Simulation summary

Crystal, Space group, System, observed, Functional, Computed E_gap [eV]
α-MoTe2, -, -, "band gap 1.0 eV (single crystal, resistivity versus temperature)", PBEsol+DMFT, 0.8
Pd3Ge, Pm-3m, -, -, HSE06, 0.0
Hf4GaPC2, P-6m2, -, -, r2SCAN+SOC, 0.0
TlAsF6, R-3, -, -, DD-RSH-CAM, 8.6
Au2ZnSiTe4, I-4, -, -, GW (G0W0@r2SCAN), 0.5
PtPdIn, C2/m, applied [010]–[001] shear of +1.8%, -, r²SCAN, 0.0
Au4In7Sb, P-43m, -, -, AM05, 0.0
Ca3Mg, P-6m2, -, -, r2SCAN+D3(BJ), 0.0